N-decorated Σ9 (114)[1-10] symmetric tilt grain boundary in bcc Mo, with 1.19 solute atoms per square nanometre | PBEsol (remark: the same calculation in r2SCAN missed its lab check) | segregation energy from its most stable site in bulk Mo (negative if bound) (most stable site): -2.26 eV